First-principles data

The (100) surface of Ni7Ge3 (C2/m) was studied in DFT (r2SCAN), where its adsorption energy of whole H2O in r2SCAN equals -0.49 eV.
BaAlGe (barium aluminum germanide) (P6̄m2) was studied in DFT (r2SCAN), where its bulk modulus equals 48 GPa.